Simulation summary

NaZn2AlSe3S (Cm, #8) by MACE-MPA-0 (machine-learned potential) → elastic Debye temperature θD 237.7 K
Sc3AsS2 (Immm, #71) by DFT-HSE06 → elastic Debye temperature θD 498.2 K
V3TiC4 (Cmmm, #65) by DFT-PBEsol → elastic Debye temperature θD 983.4 K
NaCa2AsO (P4/mmm, #123) by DFT-PBEsol → elastic Debye temperature θD 467.3 K
CdSnO3 (P21/m, #11) by WC → elastic Debye temperature θD 300.2 K
Ni2GaSi (P4/mmm, #123) by DFT-PBEsol → elastic Debye temperature θD 378.3 K
Sr2SiO4 (I4/mmm) by AM05 → elastic Debye temperature θD 570.8 K
YGe2NbO8 (I-4m2, #119) by DFT-PBEsol → elastic Debye temperature θD 568.0 K